rhodium aluminide in Pm-3m, Li_Al center; r²SCAN; q_Bader(Li) 0.84 e; magnetic moment on the Li atom 0 μB; V_rel -2.7 Å3; shortest lithium-rhodium distance 2.61 Å; shortest lithium-aluminum distance 2.94 Å
β-gallium(III) oxide, Li_Ga-C_O complex, charge +2, on the O site with 3 Ga at 1.84 to 1.94 Å, the O site with 4 Ga at 1.87 to 2.07 Å and the Ga site with 6 O at 1.94 to 2.08 Å, atom: Li with 4 O at 1.81 to 2.25 Å and 1 C at 2.39 Å, part of the defect; r²SCAN; ground-state Bader charge of Li 0.85 e
IrAl in Pm-3m, Li migration by the vacancy mechanism, on Al's site, paired with a vacancy of Al; r²SCAN; QTAIM charge of Li in the ground-state configuration 0.85 e; local magnetic moment on Li in the most stable configuration 0 μB; relaxation volume in the lowest-energy state -10.5 Å3; shortest Li–Ir interatomic distance in the most stable configuration 2.60 Å; shortest Li–Al interatomic distance in the most stable configuration 2.92 Å
aluminum phosphide in F-43m, interstitial Li atom at an intrinsic stacking fault (ISF) on (111), in the q = +1 charge state; r2SCAN (VASP); net atomic charge of Li from Bader analysis, lowest-energy site in the fault 0.9 e; d_min(Li–P) at the minimum-energy site in the fault 2.478 Å; Bader charge of Li far from the fault 0.9 e; minimum Li–P distance far from the fault plane 2.380 Å
GaN in P63mc, cleavage through a sheet of interstitial Li in the (10-10) plane, wurtzite structure, 1.51 Li per nm² or 1 per 4 primitive cells of the plane, neutral cell, cut between atomic planes 1.84 Å apart, with Ga and N outermost on both sides, with Li in the crystal before cleaving; r²SCAN; q_Bader(Li) 0.85 e; shortest lithium-nitrogen distance 1.947 Å; sheet-normal dilatation 0.08 Å
divanadium nitride in P-31m, vacancy-mediated migration of Li, substituting for V, as a complex with a vacant V site; r²SCAN (remark: a structure wasn't relaxed in its final electronic state); QTAIM charge of Li in the ground-state configuration 0.85 e; local magnetic moment on Li in the most stable configuration 0 μB; relaxation volume in the lowest-energy state -4.0 Å3; shortest Li–N interatomic distance in the most stable configuration 1.96 Å